Calculated properties

crystal  space group  case  theory  remark  result
indium(III) nitride (InN)  P6$_{3}$mc  shear displacement of 1/3[$\bar{1}$2$\bar{1}$0] across the (10$\bar{1}$0) slip plane, slip plane between atomic planes 2.05 Å apart, p = 2×10²⁰ cm⁻³  PBEsol on r2SCAN geometries  not checked against measurements  unstable stacking fault energy (relaxed only along the normal) 1410 mJ/m²
Ru(0001) with one hcp-bound O atom per four top-layer Ru atoms (2×2 periodicity)  -  N atom (in H3N2; bonded to 2 H and N, and to Ru of the surface) of the adsorbed product of the step N2H4 → NHNH2* + H* (N2H4 dissociates at a bond to H), coverage = 0.99/nm2  PBEsol ΔSCF on r2SCAN+rVV10 geometries  the product may have lower forms  core-level N 1s binding energy (from the Fermi level, calibrated to one measured line) 400.65 eV
amorphous Ga-Zn mixed oxide with a molar Ga-to-Zn ratio of 1:2  -  Ga atom (bonded to 4 O; 3.84 Å from the defect) at interstitial H (charge +1; as a hydroxyl; nearest metals Ga at 2.4 Å, Zn at 2.5 Å, Zn at 2.5 Å, Zn at 2.6 Å and Zn at 2.8 Å)  HSE06 on r2SCAN geometries  such values missed their lab check; a learned potential made the glass; includes a lasting rearrangement of the glass  quadrupole coupling C_Q of ⁷¹Ga 8.9 MHz
monoclinic HfO2  P21/c  interstitial N, charge +3  DFT-r2SCAN  such values missed their lab check  initial-state O 1s binding-energy shift from the perfect crystal (one atom 1.3 Å from the defect's centre, the lower in value of 2 sorts there) 4.95 eV; initial-state O 1s binding-energy shift from the perfect crystal (one atom 1.3 Å from the defect's centre, the higher in value of 2 sorts there) 5.26 eV; initial-state O 1s binding-energy shift from the perfect crystal (one atom 2.4 Å from the defect's centre) 0.60 eV; initial-state O 1s binding-energy shift from the perfect crystal (one atom 2.5 Å from the defect's centre, the lower in value of 2 sorts there) 0.50 eV; initial-state O 1s binding-energy shift from the perfect crystal (one atom 2.5 Å from the defect's centre, the higher in value of 2 sorts there) 0.63 eV; initial-state O 1s binding-energy shift from the perfect crystal (one atom 2.7 Å from the defect's centre) 0.73 eV
gas-phase dissociative ionization e⁻ + GaCl2(NHtBu) → GaCl(NHtBu)⁺ + Cl + 2 e⁻  -  -  B2GP-PLYP-D3(BJ)//ωB97X-D3(BJ)  not checked against measurements  thermochemical threshold energy at 0 K 11.20 eV
Al(111) (clean surface)  -  surface Al atom (bonded to Al, and to 2 O, Cl and Mo of the adsorbate; 2.0 Å above the adsorbate-free surface's top heavy atom) beside the adsorbed product of the step MoO2Cl* → MoO2* + Cl* (earlier: MoO2Cl2 dissociates at its bond to Cl), coverage = 0.91/nm2  r2SCAN ΔSCF on r2SCAN+rVV10 geometries  its lab check passed, but had no case like this; the product may have lower forms  core-level Al 2p3/2 binding energy (from the Fermi level, calibrated to one measured line) 73.77 eV; core-level Al 2p3/2 binding-energy shift (relative to the substrate's own line) 1.12 eV; initial-state part of the Al 2p3/2 shift (relative to the substrate's own line) 0.04 eV; final-state (screening) part of the Al 2p3/2 shift (relative to the substrate's own line) 1.08 eV
gas-phase dissociation GaMe2(NH2) → GaMe(NH2) + CH3  -  -  B2GP-PLYP-D3(BJ)//ωB97X-D3(BJ)  not checked against measurements  bond dissociation energy at 0 K 3.23 eV
elemental silicon-I  -  substitutional In complexed with interstitial C (In$_\text{Si}$–C$_\text{i}$), charge 0, spin 1/2, about Cs symmetry, nucleus: Si with 4 Si at 2.33 to 2.36 Å, 3.41 Å from the atom with the most spin, mean of 2 alike  DFT-HSE06  sensitive to the k-mesh  net spin on the atom (in its Voronoi cell) 0.038 electrons; net s spin on the atom (in its PAW sphere) 0.003 electrons; net p spin on the atom (in its PAW sphere) 0.016 electrons; net d spin on the atom (in its PAW sphere) 0.001 electrons
indium gallium zinc oxide (InGaZnO$_{4}$)  P2/m  Si dopant on a Ga site complexed with interstitial F (Si$_\text{Ga}$–F$_\text{i}$), Ga and Zn ordered in rows, charge +1, spin 1/2, about C1 symmetry, nucleus: In with 6 O at 2.15 to 2.25 Å, 4.93 Å from the atom with the most spin  PBEsol on HSE06 geometries  a lower, rearranged state exists; the isotropic part lacks core polarization  isotropic ¹¹⁵In hyperfine coupling a -9.57 MHz; axial ¹¹⁵In hyperfine coupling b (A∥ = a + 2b) -0.22 MHz
Si0.5Ge0.5(100), with OH on each dimer's Si and H on its Ge, on alternate sides of the row  -  recoil ejection of GeH from the surface, kick along the outward normal to the group GeH as a whole, which has 1 Ge-Ge and 2 Ge-Si bonds to the surface and whose Ge lies 2.12 Å below the highest atom, 1.22 nm² cell at 0 K  DFT-r2SCAN  Bader's method divides the host's own bonds unreliably  Bader charge of the kicked Ge (before the kick) 0.09 e; mean Bader charge of the Ge bonded to it (before the kick) -0.12 e; mean Bader charge of the Si bonded to it (before the kick) 0.57 e
isolated neutral He–Pb atom pair  -  lowest state found, positive when the dipole vector (− to +) points toward Pb  scalar-relativistic r2SCAN  -  dipole moment (2.4 Å apart) -0.27 D; dipole moment (2.6 Å apart) -0.18 D
interstitial H atom in a stack of amorphous HfO$_{2}$ between two W(110) electrodes, with 6.2 excess O atoms per nm²  -  in the electrode, 3.8 Å from interface 1, 8.8×10¹³ cm⁻²  LAK  one site in one model; only its sign was checked against measurements  shift of the electron barrier (positive if the effective work function rises) 0.00 eV
AlN (wurtzite), Lu content 8.33% of cation sites  -  (0001) film, 0% biaxial strain, Al$_{44}$Lu$_{4}$N$_{48}$ SQS cell, homogeneous polarization switching via the h-BN-like structure  DFT (LDA)  not checked against measurements  switching barrier 368.9 meV per formula unit; energy of the reversed state relative to the start, with the dopants left in place 0.2 meV per formula unit; spontaneous polarization (half the charge switched along c) 129.1 μC/cm²
amorphous mixed oxide of indium, gallium and zinc in the atomic proportions 5:1:3  -  In atom (bonded to 6 O; 3.17 Å from the defect) at an O vacancy holding two H (charge +2; as one H on metal and a hydroxyl; the missing O was bonded to 2 In and 1 Zn; nearest metals In at 2.0 Å, In at 2.1 Å, Zn at 2.3 Å, In at 3.2 Å and Zn at 3.3 Å)  DFT-r2SCAN  not checked against measurements; a learned potential made the glass; without the cell's charged background, about 0.2 eV higher per unit of positive charge; with the core hole its sign may differ  initial-state In 1s binding-energy shift (relative to its element's mean in the defect-free film) 0.01 eV; initial-state In 1s binding-energy shift (relative to the same atom without the defect) 0.08 eV
clean (001) surface of C54-TiSi$_{2}$  -  dicarbonyl(cyclopentadienyl)(ethyl)ruthenium adsorbed, 1.57 nm² surface unit cell  transition-state theory on rev-vdW-DF2//r2SCAN+rVV10  not checked against measurements; includes a rearrangement of the surface; the adsorbed molecule has a nearly broken bond; the slab has a lower form  Arrhenius activation energy of molecular desorption (250 °C) 2.57 eV; log10 of the rate constant of molecular desorption in s⁻¹ (150 °C) -8.3; log10 of the rate constant of molecular desorption in s⁻¹ (250 °C) -2.4; log10 of the rate constant of molecular desorption in s⁻¹ (350 °C) 1.6; log10 of the rate constant of molecular desorption in s⁻¹ (450 °C) 4.4
the gas-phase ion-pair formation e⁻ + NEtMe → CH3CH2NCH2⁺ + H⁻ + e⁻  -  parent molecule: ethylmethylaminyl radical  PBE0-D3(BJ)//ωB97X-D3(BJ)  not checked against measurements  thermochemical threshold energy at 0 K 9.66 eV
the gas-phase dissociative electron attachment e⁻ + InMe(hfac) → In(hfac)⁻ + CH3  -  hfac: hexafluoroacetylacetonato  B2GP-PLYP-D3(BJ)//ωB97X-D3(BJ)  not checked against measurements  thermochemical threshold energy at 0 K -0.92 eV
amorphous mixed oxide of indium, gallium and zinc in the atomic proportions 5:1:6  -  In atom (bonded to 5 O; 3.57 Å from the defect) at an O vacancy (charge +2; the missing O was bonded to 1 In and 3 Zn; nearest metals Zn at 2.0 Å, In at 2.3 Å, Zn at 2.4 Å, Zn at 2.5 Å and In at 3.6 Å)  LAK on r2SCAN geometries  such values missed their lab check, which had only other elements; a learned potential made the glass  quadrupole coupling C_Q of ¹¹⁵In -74 MHz
gas-phase reaction SiH3Et → SiH3 + Et  -  -  ωB97M-V//PBE0-D3(BJ) in PySCF  -  bond dissociation enthalpy at 298 K 357.8 kJ/mol
the second intermediate in the aqueous cleavage of the Si-N bond of SiCl(OH)2-NHSiH3 (a cluster model of nitride with leftover Cl) by HF  -  3 further explicit waters, etchant at 1 mol/L, associative path; at this point: adduct  B3LYP-D4/C-PCM  -  Si-N distance (bond to the leaving group) 1.956 Å; Si-F distance (new bond) 1.630 Å; angle between the new bond and the bond to the leaving group 88 degrees
thermal ALD of RuSi on Ru/Si-terminated CsCl-type RuSi(110) from RuCp2, then SiH4  -  doses: 10 Pa for 2 s then 100 Pa for 10 s, with 5 s purges  a mean-field microkinetic model on rev-vdW-DF2 (worse than guessing on published processes)  this model missed its lab check; growth from the precursor alone may be false; the model has no sink for the precursor's carbon, so any that stays limits growth; no growth of RuSi, with solid SiC favoured; that may be false, as this functional puts deposition too far uphill; not yet steady  net Ru growth per cycle (300 °C) 0.00 atoms/nm²; net Si growth per cycle (300 °C) 0.0068 atoms/nm²
Al(CH$_{3}$)$_{2}$ClF(ads) → Al(CH$_{3}$)$_{2}$F(ads) + Cl(ads) on Al-terminated RuAl(100)  -  -  harmonic transition-state theory on optB88-vdW//rev-vdW-DF2  the same calculation in rev-vdW-DF2 missed its lab check on barriers  log10 of the forward rate constant in s⁻¹ (200 °C) 9.5; log10 of the forward rate constant in s⁻¹ (300 °C) 9.8; log10 of the forward rate constant in s⁻¹ (400 °C) 10.0; log10 of the backward rate constant in s⁻¹ (300 °C, per site at unit coverages) 11.0
amorphous Al2O3 with 7.2 OH per nm²  -  reaction tBuCOOH → O2CtBu* + H* (by O-H scission; tBuCOOH = pivalic acid), 1.11 nm² cell, gas at 10 Pa  transition-state theory on ωB97M-V//r2SCAN+rVV10  r2SCAN+rVV10 missed its lab check on sticking probabilities; includes a surface proton's move; one patch of a glass that a learned potential made; the slab has a lower form; with estimated vibrations  log10 of the rate constant of the reaction from the adsorbed state in s⁻¹ (250 °C) 9.3
surface reaction CH$_{3}$CH$_{2}$CH$_{2}$* → CH$_{3}$CHCH$_{2}$* + H* on the Ni-terminated δ-Ni$_{2}$Si(100) surface (axes b < a < c)  -  -  rev-vdW-DF2  -  C-H distance in the transition state (breaking bond) 1.44 Å; magnitude of the transition state's imaginary frequency (rigid slab) 634 cm-1; net Bader charge on the adsorbate in the transition state -0.10 e; zero-point correction to the forward barrier -0.13 eV